C2F6O3 (space group P-1) by HSE06+D3(BJ) (remark: without LO-TO splitting) -> highest-frequency Γ mode without LO–TO splitting 1321 cm^-1
Cu2BaO2 (space group I4_1/amd) by r2SCAN -> average lattice thermal conductivity at 300 K 2.980 W/mK, 300 K lattice thermal conductivity (LTC) transverse to the c axis 3.333 W/mK, c-axis κ_lat at 300 K 2.275 W/mK, average lattice thermal conductivity of the isotopically pure crystal at 300 K 2.996 W/mK
AuMoTa (space group Cmmm) by r2SCAN -> mean density of states in a window of roughly ±0.4 eV centred on EF 0.619 states/eV per atom, highest zone-center phonon frequency of the computed cell 237.8 cm^-1
GaV3O8 (space group Cm), uniaxial [010] strain of -1.2% by PBEsol -> maximum atom-resolved spin moment 0.710 Bohr magnetons, E(ε) − E(0) 1.229 meV per atom, uniaxial stress σ (positive in tension) -2.898 GPa
NiPtIr2 (space group I-4m2) by PET-OMat-S (machine-learned potential) -> incompressibility 271 GPa
AlInSbBi (space group Pmm2), -2.4% biaxial strain in the (010) plane, other dimensions held by PBE0 (remark: doubtful: the run may have ended in a false, metastable or unconverged electronic or spin state) -> calculated Eg (direct) 0.178 eV
Al2GaN3 (space group I-4m2), -2% equibiaxial strain in (001) by LDA (remark: doubtful) -> hole conductivity effective mass (directional harmonic mean) 0.631 m_e
Ba2SrMg (space group P4/mmm) by r2SCAN -> intrinsic resistivity at 300 K 59 μΩ cm
Al2LiNaTe4 (space group I-4) by HSE06 -> theoretical density 3.820 g/cm3, mean nearest-neighbor separation 2.700 Å, lattice constant a 6.728 Å, cell length c 11.41 Å, average of the 4 shortest interatomic distances from the Al site 2.623 Å
IrPtCu6 (space group P4/mmm) by WC (remark: doubtful: it includes the strain energy of another functional's geometry) -> formation energy 0.0 eV atom⁻¹
Re3Se4Te2 (space group P-3m1) by r2SCAN+rVV10 (remark: without LO-TO splitting) -> highest-frequency Γ mode without LO–TO splitting 217 cm^-1
InGaAl2P4 (space group Amm2) by LDA -> calculated bandgap 1.3 eV